First-principles data

single fluorine atom on a suspended graphene membrane with one carbon atom missing
functional: HSE06-D3(BJ) on r2SCAN+rVV10 geometries
remark: r2SCAN+rVV10 missed the one such barrier measured; partly strain, at r2SCAN+rVV10's lattice constant
energy relative to an adatom on the pristine sheet (at the transition state for passing through): -0.35 eV